Calculated properties

m-ZrO2, complex of a Hf dopant on a Zr site and a C dopant on an O site, charge -1, spin 1/2, on the O site with 4 Zr at a mean 2.21 Å, about C1 symmetry, nucleus: O with 4 Zr at 2.14 to 2.28 Å, 2.69 Å from the atom with the most spin | r2SCAN on HSE06 geometries (remark: this charge is never the stable one; in a test radical the isotropic part was over 25% off the all-electron value) | isotropic ¹⁷O hyperfine constant A_iso: -6.61 MHz | electron–nuclear dipolar coupling constant T for ¹⁷O (A∥ = A_iso + 2T): -4.37 MHz
m-HfO2, complex of a Sn dopant on a Hf site and a Si dopant on a Hf site, charge -1, spin 1/2, about C1 symmetry, nucleus: O with 1 Si at 1.67 Å and 2 Hf at 2.35 to 2.45 Å, 2.86 Å from the atom with the most spin | DD-PBE0 on HSE06 geometries (remark: this charge is never the stable one) | isotropic ¹⁷O hyperfine constant A_iso: -52.5 MHz | electron–nuclear dipolar coupling constant T for ¹⁷O (A∥ = A_iso + 2T): -4.58 MHz | ¹⁷O quadrupole coupling constant: -5.39 MHz | Voronoi spin population of the atom: 0.050 electrons
α-Al2O3 (R-3c), C on Al's site next to Y on Al's site, charge 0, spin 1/2, about C1 symmetry, nucleus: O with 1 C at 1.38 Å, 2 Al at 1.94 to 2.17 Å and 1 Y at 2.29 Å, 1.38 Å from the atom with the most spin | DFT-HSE06 | isotropic ¹⁷O hyperfine constant A_iso: -15.7 MHz | electron–nuclear dipolar coupling constant T for ¹⁷O (A∥ = A_iso + 2T): -14.7 MHz | ¹⁷O quadrupole coupling constant: -9.17 MHz | asymmetry parameter of the electric-field-gradient (EFG) tensor: 0.15 | Voronoi spin population of the atom: 0.075 electrons | PAW-sphere s spin population of the atom: 0.002 electrons